Calculated properties

Q: What does r2SCAN give for B2 nickel monosilicide (space group Pm-3m, cubic)?
A: The E_f is -0.2 eV per atom.
Measurements on NiSi (Pnma) find a formation enthalpy of -85.9 kJ/mol.

Q: What does r2SCAN give for MgFe2Se4 (space group P-1, triclinic)?
A: The ρ_calc is 4.91 g/cm³ and the atomisation energy per atom is 3.63 eV per atom.

Q: What does r²SCAN+rVV10 give for NiAs-type TiAs (space group P63/mmc)?
A: The ρ_calc is 5.84 g/cm³, the energy relative to the most stable decomposition products is 10 meV/atom, the atomisation energy per atom is 5.06 eV per atom and the DOS(E_F) is 0.79 per eV per atom.

Q: What does r2SCAN give for Mn4Ru3Ga2 (space group P-1, triclinic)?
A: The magnetization M is 0.0 μB/atom.

Task: estimate the PBEsol result for cubic Laves phase CaPt2.
Answer: E_f -0.9 eV per atom

Q: What does HSEsol give for orthorhombic zinc tin nitride (space group Pna21, orthorhombic)?
A: The magnetization M is 0.0 μB/atom.

Q: What does r2SCAN give for ScIn3N4 (space group Cm, monoclinic)?
A: The ρ_calc is 6.04 g/cm³ and the energy relative to the most stable decomposition products is 78 meV/atom.

Q: What does r2SCAN give for the (10-1) surface of Cu2CdSnTeSe3 (space group Cm)?
A: The surface energy per unit area is 0.4 J m⁻².

Task: estimate the r2SCAN result for boron monoselenide (space group R-3m, rhombohedral).
Answer: shear elastic modulus 31 GPa and elastic modulus 72 GPa

Task: estimate the r²SCAN+rVV10 result for Ta8Ru(211) (space group I4/mmm, tetragonal).
Answer: workfunction 4.3 eV

Task: estimate the HSE06 result for PbW2O8 (space group P2/c, monoclinic).
Answer: calculated VBM–CBM gap 3.0 eV

Task: estimate the r²SCAN+rVV10 result for Cd3PCl3 (space group P-3m1, trigonal).
Answer: shear elastic modulus 13 GPa and elastic modulus 36 GPa

Q: What does HSE06 give for HfMoO4 (space group P21/c, monoclinic)?
A: The calculated VBM–CBM gap is 0.0 eV.

Q: What does HSE06 give for Cs3OI (space group P63/mmc)?
A: The calculated min. direct gap is 2.94 eV.

Q: What does r²SCAN+rVV10 give for Sc5Tl4 (space group P63/mcm)?
A: The elongation of the equilibrium morphology is 1, the flatness of the minimum-surface-energy crystal shape is 1.073, the area fraction of the dominant facet family in the Wulff shape is 31 %, the surface energy weighted by Wulff facet area fractions is 1.26 J m⁻², the energy of formation for a particle 5 nanometres in size is -0.168 eV per atom and the equilibrium morphology sphericity is 0.97.

Q: What does r²SCAN+rVV10 give for In2TeSe2 (space group I41md, tetragonal)?
A: The ρ_calc is 5.05 g/cm³, the energy relative to the most stable decomposition products is 9 meV/atom and the atomisation energy per atom is 3.22 eV per atom.

Q: What does the study of a defect in DD-RSH-CAM (with r²SCAN+rVV10's lattice and size correction) give for sodium in an interstitial position in GeAsSe (space group Pnna, orthorhombic)?
A: The E_C − E_D (DD-RSH-CAM) is 0.27 eV, the acceptor charge transition level (CTL) of the defect above E_V in DD-RSH-CAM is 2.29 eV and the depth of the deepest CTL from the closest band edge (DD-RSH-CAM functional) is 0.27 eV.

Task: estimate the r2SCAN result for Ag5Au4Zn2 (space group P2/m).
Answer: E_f -0.1 eV per atom

Q: What does r2SCAN give for CuCd3Zn12Se16 (space group I-43m)?
A: The ρ_calc is 5.38 g/cm³, the energy relative to the most stable decomposition products is 28 meV/atom, the atomisation energy per atom is 2.80 eV per atom and the DOS(E_F) is 0.28 per eV per atom.

Q: What does r²SCAN+rVV10 give for (H3O)4HfNbF12 (space group P-1, triclinic) (remark: the magnetic order is undecided)?
A: The magnetization M is 0.0 μB/atom.

Task: estimate the r²SCAN+rVV10 result for Tl3GeTe3 (space group P-1, triclinic).
Answer: E_f -0.3 eV per atom

Q: What does r2SCAN give for TbRhSb (space group Pnma, orthorhombic)?
A: The cell volume per atom is 21 Å³ per atom.

Task: estimate the HSE06 result for Ba3Al2P4 (space group C2/c, monoclinic).
Answer: calculated VBM–CBM gap 1.8 eV

Q: What does r²SCAN+rVV10 give for 1T-niobium ditelluride (space group P-3m1, trigonal)?
A: The bulk modulus B_0 is 33 GPa.